At the ωB97M-V/SMD//B3LYP-D4 with no outer waters level, [Al(C4H4O4)(H2O)5]+ (solvent: water) (octahedral, singlet, ligand bound by 1 carboxyl O; ligand, in any protonation state: succinate) shows a Wiberg bond order from Al to the ligand's carboxyl O of 0.45, a lowest Wiberg bond order from Al to water of 0.35 and a highest Wiberg bond order from Al to water of 0.38. At the r²SCAN+rVV10 level, InMe3 adsorbed on 4H-SiC(0001), with one OH on each top Si atom (coverage 1.02 per nm², intact) (remark: an idealized termination) shows a net Bader charge on the adsorbate of 0.01 e and a vacuum level shift on adsorption of 0.29 eV. At the ωB97M-V/SMD//B3LYP-D4 with 12 explicit outer waters and a learned potential's vibrations level, the aqueous conversion of [Bi(HO2)2(H2O)4]⁺ (octahedral, singlet, ligand bound by 2 O, protonated at O ×2) to [Bi(HO2)2(H2O)6]⁺ (dodecahedral, singlet, ligand bound by 2 O, protonated at O ×2) (balanced by liquid water; ligand, in any protonation state: peroxide) (remark: not checked against measurements; unsure by about 10 kJ/mol) shows a standard Gibbs energy change at 25 °C of 3.0 kJ/mol. At the ωB97M-V//ωB97X-D3(BJ) level, the gas-phase dissociation Ir(Me-amd)(C2H4) → Ir(C2H4) + Me-amd (Me-amd: N,N'-dimethylacetamidinato) (remark: not checked against measurements) shows a bond dissociation energy at 0 K of 3.59 eV. At the LAK level, intermetallic YMg4Cu [Cmmm, no. 65] (r2SCAN structure, axes c < a < b) shows a ballistic conductance per area (across the (001) plane) of 0.465 ×10¹⁵ S/m², a ballistic conductance per area (across the (100) plane) of 0.305 ×10¹⁵ S/m², a ballistic conductance per area (across the (010) plane) of 0.273 ×10¹⁵ S/m², a ballistic conductance per area (across the (110) plane) of 0.298 ×10¹⁵ S/m², a ballistic conductance per area (across the (101) plane) of 0.471 ×10¹⁵ S/m² and a ballistic conductance per area (across the (011) plane) of 0.465 ×10¹⁵ S/m². At the r²SCAN-D4//ωB97X-D3(BJ) level, gaseous RhH(SiH3)Cl3 (remark: a ground state's spin is unsure; a species has a lower, rearranged form) shows an energy of the triplet relative to the singlet of -2.6 kJ/mol. At the CCSD(T)//ωB97X-D3(BJ) level, the gas-phase dissociative electron attachment e⁻ + ZrMe(OMe) → ZrMe + OCH3⁻ (remark: not checked against measurements; a ground state's spin is unsure; spin-contaminated) shows a thermochemical threshold energy at 0 K of 3.44 eV. According to r²SCAN+rVV10, wurtzite-structure Al0.67Sc0.33N with 6.25% cation-site occupancy by hafnium and 2.08% charge-compensating metal-site vacancies (stress-free, one quasi-random Al28Sc16Hf3N48 cell, single domain) (remark: not checked against measurements) has an elastic constant C11 of 288 GPa, an elastic constant C12 of 151 GPa, an elastic constant C13 of 131 GPa, an elastic constant C33 of 189 GPa and an elastic constant C44 of 103 GPa. At the r²SCAN level, interstitial N2 in an amorphous In–Ga–Zn oxide with atomic ratio In:Ga:Zn = 1:3:2 (at a site beside a void where it rests at charge 0 as an N2 molecule, with N bonded to no metal, and N bonded to no metal, Fermi level at the conduction band minimum, against N2 gas) (remark: a learned potential made the glass; not checked against measurements; without dispersion; one site in one model) shows a formation energy (charge 0) of 0.54 eV. At the transition-state theory on ωB97M-V//r²SCAN+rVV10 level, the reaction Mo(PhEt)2 → Mo(PhEt)* + PhEt (Mo(PhEt)2 = bis(ethylbenzene)molybdenum) on methyl-functionalized amorphous SiO2 (model of SiOCH) with 2.8 Si-CH3/nm² and 1.4 OH/nm² (1.45 nm² cell, gas at 10 Pa) (remark: r2SCAN+rVV10 missed its lab check on sticking probabilities; a higher saddle may lie on the way; a lower path may exist; an approximate top, which may be no true saddle; one patch of a glass that a learned potential made; the saddle covers only part of the step; the saddle may be that of another motion; the slab may have a lower form; with estimated vibrations) shows a log10 of the rate constant of the reaction from the adsorbed state in s⁻¹ (250 °C) of -9.2. According to r²SCAN + transition-state theory, amorphous In2O3 containing an H_i defect (180-atom sample no. 1) (remark: a learned potential made the glass; the activation energy is too high, to judge by measurements) has an activation energy of the defect's diffusivity (charge +1, 100 to 400 °C) of 1.11 eV and a log10 of the diffusivity's Arrhenius prefactor in cm²/s (charge +1, 100 to 400 °C) of -2.2. At the r²SCAN with semicore states level, an O atom (bonded to 2 Ga and 1 Zn at 1.82 to 1.95 Å) in amorphous indium gallium zinc oxide with an atomic ratio of In:Ga:Zn = 5:1:6 (defect-free, quenched sample 4) (remark: such values missed their lab check; a learned potential made the glass) shows a quadrupole coupling C_Q of ¹⁷O of 5.21 MHz. According to PBEsol ΔSCF on r²SCAN+rVV10 geometries, a surface Ru atom (bonded to 9 Ru, and to Cl and Si of the adsorbate; level with the adsorbate-free surface's top heavy atom) beside reacted SiH2Cl2 (split into Cl2Si (on Ru) and 2 × H (on Ru)) on clean Ru(0001) surface (coverage 0.99 per nm²) (remark: its lab check passed, but had no case like this; other products may be lower) has a core-level Ru 3d5/2 binding energy (from the Fermi level, calibrated to one measured line) of 279.79 eV and a core-level Ru 3d5/2 binding-energy shift (relative to the substrate's own line) of -0.20 eV. According to r²SCAN on HSE06 geometries, the (Si_Al–V_O) defect complex in alpha-Al2O3 (charge 0, spin 1/2, about C1 symmetry, nucleus: Al with 5 O at 1.87 to 2.05 Å, 3.11 Å from the atom with the most spin) (remark: this charge is never the stable one) has a quadrupole coupling eQVzz/h of ²⁷Al of 4.91 MHz and a net spin on the atom (in its Voronoi cell) of 0.220 electrons. At the r²SCAN level, wurtzite Al0.75Sc0.25N with In on 2.08% of the cation sites (stress-free, one quasi-random Al35Sc12InN48 cell) shows a static permittivity perpendicular to c (at fixed strain) of 9.16 and a static permittivity along c (at fixed strain) of 11.96. According to harmonic transition-state theory on r²SCAN+rVV10//rev-vdW-DF2, SiCl(CH3)2(ads) → SiClCH3(ads) + CH3(ads) on Ir(111) (remark: the same calculation in rev-vdW-DF2 missed its lab check on barriers) has a log10 of the forward rate constant in s⁻¹ (200 °C) of 7.8, a log10 of the forward rate constant in s⁻¹ (300 °C) of 8.6, a log10 of the forward rate constant in s⁻¹ (400 °C) of 9.1 and a log10 of the backward rate constant in s⁻¹ (300 °C, per site at unit coverages) of 4.6.